Computed values

## trigonal KNiAsF$_{6}$ (P3)
r2SCAN+U results
avg. spin mag. moment per Ni (own + induced): 2 Bohr magnetons

## monoclinic AgPb(CO$_{3}$)$_{2}$ (C2/c)
r2SCAN meta-GGA results
avg. spin mag. moment per Ag (own + induced): 0.90 Bohr magnetons

## Sr2TaMoO6 (P21/c)
r2SCAN meta-GGA results
avg. spin mag. moment per Mo (own + induced): 2.87 Bohr magnetons

## CsScVI6 (P312)
r2SCAN+U+rVV10 results
avg. spin mag. moment per V (own + induced): 3 Bohr magnetons

## monoclinic CsBiFeCl$_{6}$ (C2)
r2SCAN+U+rVV10 results
avg. spin mag. moment per Fe (own + induced): 4 Bohr magnetons

## monoclinic Tc$_{2}$Cl$_{8}$F (C2/m)
r2SCAN meta-GGA results
avg. spin mag. moment per Tc (own + induced): 2.47 Bohr magnetons

## monoclinic Mg$_{2}$Mn$_{3}$VS$_{8}$ (C2/m)
r2SCAN meta-GGA results
avg. spin mag. moment per V (own + induced): 2 Bohr magnetons

## NaNiGaF6 (P42nm)
r2SCAN+U results
avg. spin mag. moment per Ni (own + induced): 2 Bohr magnetons

## monoclinic CuHgPO$_{4}$ (C2/m)
r2SCAN meta-GGA results
avg. spin mag. moment per Cu (own + induced): 1 Bohr magnetons

## LaHg2 (P6/mmm)
r2SCAN meta-GGA results
avg. spin mag. moment per La (own + induced): 0.22 Bohr magnetons

## monoclinic AcCoSbO$_{6}$ (C2)
r2SCAN+U results
avg. spin mag. moment per Co (own + induced): 1 Bohr magnetons

## triclinic FeVO$_{4}$·H$_{2}$O (P$\bar{1}$)
r2SCAN+U results
avg. spin mag. moment per Fe (own + induced): 5 Bohr magnetons

## orthorhombic La$_{2}$Co$_{2}$Ga (Immm)
r2SCAN meta-GGA results
remark: With all its spins parallel, the crystal lies 48 meV per spin above this order in r2SCAN, which is far less than in the model. So its spins don't follow the model, and none of these values can be relied on
avg. spin mag. moment per Co (own + induced): 0.74 Bohr magnetons

## tetragonal GdYO$_{2}$Te (I4mm)
r2SCAN meta-GGA results
avg. spin mag. moment per Gd (own + induced): 7 Bohr magnetons

## tetragonal ordered Ba$_{0.5}$Sr$_{0.5}$FeO$_{3}$ (P4/mmm)
r2SCAN meta-GGA results
avg. spin mag. moment per Fe (own + induced): 3.98 Bohr magnetons

## monoclinic CsMnInI$_{4}$ (P2$_{1}$/m)
r2SCAN+U+rVV10 results
avg. spin mag. moment per Mn (own + induced): 5 Bohr magnetons